Re1 Rh2 (space group Immm, No. 71) | HSE06 hybrid DFT | DOS near E$_F$ (about ±0.2 eV): 0.557 states/eV per atom | avg. Fermi velocity v$_F$: 6.659 10⁵ m/s | G$_H$: 199.7 GPa | VRH Young's modulus: 503.0 GPa | Poisson's ratio (Hill): 0.260 | polycrystalline longitudinal sound velocity: 6.231 km/s
Mg6 N1 Zn2 (space group Fm$\bar{3}$m, No. 225) | GGA-PBEsol | DOS near E$_F$ (about ±0.2 eV): 0.331 states/eV per atom
In1 Lu1 Sc1 Zn1 (space group I4/mmm, No. 139), (110)-plane biaxial strain: +1.5% | HISS+SOC | DOS near E$_F$ (about ±0.2 eV): 0.489 states/eV per atom | strain energy E$_s$: 2.473 meV per atom | mean in-plane stress (negative in compression): 1.279 GPa
N4 Nb1 Ti3 (space group Pm$\bar{3}$m, No. 221) | vdW-DF-cx | DOS near E$_F$ (about ±0.2 eV): 0.420 states/eV per atom
Al3 Hf2 Pd1 (space group R$\bar{3}$m, No. 166), at the lattice parameters of Hf$_2$NiAl$_3$ | r2SCAN meta-GGA | DOS near E$_F$ (about ±0.2 eV): 0.736 states/eV per atom | free-carrier plasma energy averaged over all directions: 3.818 eV | ħω_p,ab: 3.571 eV | unscreened plasma frequency along c: 4.269 eV | product of resistivity and electron mean free path, averaged over directions: 14.94 10⁻¹⁶ Ω m² | resistivity–mean free path product in the basal plane: 17.60 10⁻¹⁶ Ω m²
LaCu4In2 (space group I4/mmm), on the lattice of LaPd4In2 | HSE06 hybrid DFT | DOS near E$_F$ (about ±0.2 eV): 0.292 states/eV per atom
Ir5 Ta1 (space group Cmmm, No. 65) | mBEEF | DOS near E$_F$ (about ±0.2 eV): 0.564 states/eV per atom
HfVCSi (space group Pmn21), on the lattice of HfTiCSi | r2SCAN meta-GGA | DOS near E$_F$ (about ±0.2 eV): 0.623 states/eV per atom
Cu2 Hf1 (space group P6/mmm, No. 191), (0001)-plane biaxial strain: +1.5% | HSEsol | DOS near E$_F$ (about ±0.2 eV): 0.397 states/eV per atom | avg. Fermi velocity v$_F$: 5.476 10⁵ m/s | mean in-plane stress (negative in compression): 4.505 GPa
B1 La1 Pt1 Rh2 (space group P4/mmm, No. 123) | r2SCAN meta-GGA | DOS near E$_F$ (about ±0.2 eV): 0.193 states/eV per atom | free-carrier plasma energy averaged over all directions: 2.545 eV | ħω_p,ab: 2.725 eV | unscreened plasma frequency along c: 2.142 eV | product of resistivity and electron mean free path, averaged over directions: 51.39 10⁻¹⁶ Ω m² | resistivity–mean free path product in the basal plane: 45.38 10⁻¹⁶ Ω m²
Bi1 In2 S1 (space group R$\bar{3}$m, No. 166) | HSE06 hybrid DFT (remark: doubtful: it relaxed to a cell whose proportions differ from the given one's by over 8%) | DOS near E$_F$ (about ±0.2 eV): 0.359 states/eV per atom | avg. Fermi velocity v$_F$: 9.622 10⁵ m/s | G$_H$: 11.52 GPa | VRH Young's modulus: 32.24 GPa | elastic tensor component C$_{11}$: 66.74 GPa | elastic tensor component C$_{12}$: 46.73 GPa
ordered Ti$_{0.5}$Zr$_{0.5}$ (space group Pmma, No. 51) | r2SCAN meta-GGA (remark: doubtful: it relaxed to a cell whose proportions differ from the given one's by over 8%) | DOS near E$_F$ (about ±0.2 eV): 1.032 states/eV per atom | avg. Fermi velocity v$_F$: 2.841 10⁵ m/s | free-carrier plasma energy averaged over all directions: 3.801 eV | product of resistivity and electron mean free path, averaged over directions: 13.29 10⁻¹⁶ Ω m²
Ba1 Cu2 Mg2 (space group I4/mmm, No. 139), +1.5% axial strain along [001] at fixed cross-section | HSE06 hybrid DFT | DOS near E$_F$ (about ±0.2 eV): 0.462 states/eV per atom | strain energy E$_s$: 0.786 meV per atom | axial stress under uniaxial loading (tensile positive): 0.728 GPa
Nb5Ir (space group Cmmm) | r2SCAN meta-GGA | DOS near E$_F$ (about ±0.2 eV): 0.699 states/eV per atom
Al1 Ni2 Si2 (space group P$\bar{3}$m1, No. 164) | optB86b-vdW | DOS near E$_F$ (about ±0.2 eV): 0.281 states/eV per atom
dizirconium carbide (Zr$_2$C) (space group P$\bar{3}$m1, No. 164) | HSE06 hybrid DFT | DOS near E$_F$ (about ±0.2 eV): 0.415 states/eV per atom | avg. Fermi velocity v$_F$: 4.227 10⁵ m/s